Simulation summary

1. Ba3SrMg2S6 in Cm: DFT (r2SCAN) ρ 3.729 g/cc, mean NN distance 2.808 Å, lattice parameter along the a axis 21.77 Å, lattice constant b 4.085 Å, c-axis length 7.827 Å, β (conventional cell) 108.7 degrees